crystal, space group, case, method, remark, surface energy γ [J m-2]
AcAt3, P63/m, (21-30) surface, r2SCAN+rVV10, perhaps lowered by a distortion, 0.19